| Formula | Case | Method | Remark | Log10 of the prefactor of the reaction from the adsorbed state in s⁻¹ (250 °C) | Log10 of the rate constant of the reaction from the adsorbed state in s⁻¹ (250 °C) |
|---|---|---|---|---|---|
| bare TaN(100), cubic phase, distorted | reaction Hf(OiPr)4 → Hf(OiPr)3* + OiPr* (Hf(OiPr)4 = tetraisopropoxohafnium), 1.54 nm² cell, gas at 10 Pa | transition-state theory on r2SCAN+rVV10 | this method missed its lab check on sticking probabilities; a structure isn't fully relaxed; the ideal slab's distortion is peculiar to this cell; with estimated vibrations | 12.5 | -4.4 |
| clean Cu(111) surface | reaction Ru(tmm)(CO)3 → Ru(tmm)(CO)2* + CO* (Ru(tmm)(CO)3 = tricarbonyl(trimethylenemethane)ruthenium) at a full inhibitor layer of butylphosphonic acid (bound by BuPO3H2 → PC4H10O3* + ½ H2; 5.4 per nm²), 1.48 nm² cell, gas at 10 Pa | transition-state theory on r2SCAN+rVV10 | not checked against measurements; a higher saddle may lie on the way; a surface atom is drawn up, over an unknown barrier; an unconfirmed saddle; the inhibitors move aside, over an unknown barrier; with estimated vibrations | 12.6 | -19.2 |